Computed values

compound, space group, functional, result
monoclinic CrLiO₈W₂, "C2/c, no. 15", r2SCAN+U, "RMS atomic displacement (Li, a axis, 298 K) 0.124 Å; Li rms displacement from equilibrium along b, ⟨u_b²⟩^(1/2), at 298 K 0.157 Å; u_rms,∥c(Li, 298 K) 0.115 Å; RMS atomic displacement (Cr, a axis, 298 K) 0.058 Å; Cr rms displacement from equilibrium along b, ⟨u_b²⟩^(1/2), at 298 K 0.061 Å; u_rms,∥c(Cr, 298 K) 0.059 Å"
monoclinic Cr₄F₁₁O, "C2, no. 5", r2SCAN+U, "RMS atomic displacement (F, a axis, 298 K) 0.096 Å; F rms displacement from equilibrium along b, ⟨u_b²⟩^(1/2), at 298 K 0.091 Å; u_rms,∥c(F, 298 K) 0.091 Å"
triclinic Dy₂O₁₄S₂Te₂Zn, "P1̄, no. 2", r2SCAN, "RMS atomic displacement (Te, a axis, 298 K) 0.076 Å; Te rms displacement from equilibrium along b, ⟨u_b²⟩^(1/2), at 298 K 0.084 Å; u_rms,∥c(Te, 298 K) 0.079 Å; RMS atomic displacement (S, a axis, 298 K) 0.090 Å; S rms displacement from equilibrium along b, ⟨u_b²⟩^(1/2), at 298 K 0.078 Å; u_rms,∥c(S, 298 K) 0.076 Å"
orthorhombic B₃LaMgO₇, "Cmme, no. 67", r2SCAN, "RMS atomic displacement (B, a axis, 298 K) 0.061 Å; B rms displacement from equilibrium along b, ⟨u_b²⟩^(1/2), at 298 K 0.058 Å; u_rms,∥c(B, 298 K) 0.058 Å; RMS atomic displacement (O, a axis, 298 K) 0.068 Å; O rms displacement from equilibrium along b, ⟨u_b²⟩^(1/2), at 298 K 0.061 Å; u_rms,∥c(O, 298 K) 0.059 Å"
α-strontium cyanamide, -, r2SCAN, "RMS atomic displacement (N, a axis, 298 K) 0.123 Å; N rms displacement from equilibrium along b, ⟨u_b²⟩^(1/2), at 298 K 0.127 Å; u_rms,∥c(N, 298 K) 0.108 Å"
Y4MgV3O12, P-1, r2SCAN+U, "RMS atomic displacement (Y, a axis, 298 K) 0.069 Å; Y rms displacement from equilibrium along b, ⟨u_b²⟩^(1/2), at 298 K 0.063 Å; u_rms,∥c(Y, 298 K) 0.071 Å; RMS atomic displacement (Mg, a axis, 298 K) 0.068 Å; Mg rms displacement from equilibrium along b, ⟨u_b²⟩^(1/2), at 298 K 0.069 Å; u_rms,∥c(Mg, 298 K) 0.064 Å"
orthorhombic ordered Mg₀.₅Cd₀.₅PuO₄, "Cmmm, no. 65", r2SCAN, "RMS atomic displacement (Mg, a axis, 298 K) 0.087 Å; Mg rms displacement from equilibrium along b, ⟨u_b²⟩^(1/2), at 298 K 0.080 Å; u_rms,∥c(Mg, 298 K) 0.082 Å; RMS atomic displacement (Cd, a axis, 298 K) 0.096 Å; Cd rms displacement from equilibrium along b, ⟨u_b²⟩^(1/2), at 298 K 0.070 Å; u_rms,∥c(Cd, 298 K) 0.076 Å"
DyCuS2, Pnma, r2SCAN, "RMS atomic displacement (Dy, a axis, 298 K) 0.089 Å; Dy rms displacement from equilibrium along b, ⟨u_b²⟩^(1/2), at 298 K 0.084 Å; u_rms,∥c(Dy, 298 K) 0.096 Å; RMS atomic displacement (Cu, a axis, 298 K) 0.133 Å; Cu rms displacement from equilibrium along b, ⟨u_b²⟩^(1/2), at 298 K 0.138 Å; u_rms,∥c(Cu, 298 K) 0.118 Å"